According to LAK on r²SCAN geometries, an O atom (bonded to 2 In and 2 Ga at 1.91 to 2.43 Å) in amorphous InGaZnO4 quenched at 3 K/ps (defect-free, quenched sample 4) (remark: such values missed their lab check; a learned potential made the glass; the sign means little, as η is near 1) has a ¹⁷O quadrupole coupling C_Q (eQV_zz/h) of 2.58 MHz.